r2SCAN+rVV10 predicts that the reaction O-H* + HfCl4 → O-HfCl3* + HCl at a full inhibitor layer of octylphosphonic acid (bound by OctPO3H2 + OH* → PC8H18O3* + H2O; 4.1 per nm²), less one molecule per cell, on a-SiO2 slab with 4.1 surface OH per nm² (A = 1.45 nm² per cell) (remark: one patch of a glass that a learned potential made; the reference layer relaxed to a lower form; the slab has a lower form) has a transition-state Bader charge of the reacting O atom of -1.52 e, a transition-state Bader charge of the reacting H atom of 0.39 e, a transition-state Bader charge of the reacting Hf atom of 2.59 e and a transition-state Bader charge of the reacting Cl atom of -0.39 e.